Calculated properties

Calculations on BuPO3H2 adsorbed on bare Co(0001) (coverage 0.68 per nm², intact) with r2SCAN+rVV10 yield a shortest O_ads–Co_surf bond distance of 2.12 Å, a largest change in phosphorus-oxygen bond length on adsorption of 0.060 Å, a largest change in oxygen-hydrogen bond length on adsorption of 0.031 Å and a largest change in phosphorus-carbon bond length on adsorption of -0.011 Å.